Formula & Space group & Case & Functional & DOS near E_F (about ±0.2 eV) [states/eV per atom] \\
\hline
Sr & Im-3m, no. 229 & +1.6% equibiaxial strain in (001), other strain components zero & PBEsol+SOC & 1.212 \\